Computed values

Q: What does the study of adsorption in HSE06+D4 (starting from r2SCAN+rVV10's structures) give for the K4GeSe4(100) surface (P21) (slab: large)?
A: The CO adsorption energy (HSE06+D4) is -0.28 eV.

Q: What does r2SCAN give for AuSi (Cmcm)?
A: The shear elastic modulus is 29 GPa and the elastic modulus is 77 GPa.

Q: What does r2SCAN+rVV10 give for GeTeCl2 (Pnna)?
A: The ΔH_f is -0.70 eV/atom.

Q: What does r2SCAN give for MgGaGeN3 (Cc)?
A: The magnetic moment per atom is 0.00 μB/atom.

Task: estimate the HSEsol result for YTa3N6 (P21/m).
Answer: magnetic moment per atom 0.00 μB/atom

Q: What does HSE06 give for BaVTeO6 (P-31c)?
A: The theoretical electronic band gap is 3.17 eV.

Task: estimate the r2SCAN result for PdAl7Ru8O32 (P-1).
Answer: magnetic moment per atom 0.00 μB/atom

Task: estimate the G0W0@r2SCAN result for Bi2TeO6 (Cmce).
Answer: theoretical G0W0 band gap 3.27 eV

Task: estimate the r2SCAN result for the Ta2Ga(310) surface (I4/mcm).
Answer: surface energy γ 2.71 J/m2

Task: estimate the PBEsol result for TiVC (I-42d).
Answer: ΔH_f -0.60 eV/atom

Q: What does r2SCAN+rVV10 give for Sr2Ta2O7 (Cmcm)?
A: The magnetic moment per atom is 0.00 μB/atom.

Task: estimate the r2SCAN result for Ca11Sn(O2)6F12 (P1).
Answer: theoretical electronic band gap 3.51 eV